DFT results

[r2SCAN+rVV10 with HSE06 band edges] KCuS (space group Pnma), Mn atom occupying a Cu lattice site: number of unpaired spins in charge state +1 = 5, number of unpaired spins in charge state 0 = 4
[r2SCAN with HSE06 band edges] sellaite (MgF2), Al atom occupying a Mg lattice site (remark: further charges may be stable): number of unpaired spins in charge state +1 = 0.00, number of unpaired spins in charge state 0 = 1
[r2SCAN+rVV10 with HSE06 band edges] MgCd3Se4 (space group P-43m), Mg vacancy: number of unpaired spins in charge state +2 = 0.00, number of unpaired spins in charge state -1 = 1, number of unpaired spins in charge state -2 = 0.00
[r2SCAN+rVV10 with HSE06 band edges] ordered Sr0.5Ca0.5Se (space group P4/nmm), Li atom occupying a Ca lattice site (remark: further charges may be stable): number of unpaired spins in charge state 0 = 1, number of unpaired spins in charge state -1 = 0.00
[r2SCAN with HSE06 band edges] sulvanite-type Cu3TaS4 (space group P-43m), interstitial H: number of unpaired spins in charge state +1 = 0.00, number of unpaired spins in charge state 0 = 1, number of unpaired spins in charge state -1 = 0.00
[r2SCAN with HSE06 band edges] ordered AgGa0.5Al0.5S2 (space group I-4), Ag-on-Ga antisite defect (remark: further charges may be stable): number of unpaired spins in charge state 0 = 2, number of unpaired spins in charge state -1 = 1, number of unpaired spins in charge state -2 = 0.00
[r2SCAN+rVV10 with HSE06 band edges] CsAgO (space group I4/mmm), missing Ag atom: number of unpaired spins in charge state +1 = 0.00, number of unpaired spins in charge state 0 = 1, number of unpaired spins in charge state -1 = 0.00
[r2SCAN+rVV10 with HSE06 band edges] BiSb3Se6 (space group P21/m), Cr atom occupying a Sb lattice site, 2e Wyckoff site, (x, y, z) = (0.35, 0.25, 0.93) (remark: further charges may be stable): number of unpaired spins in charge state 0 = 3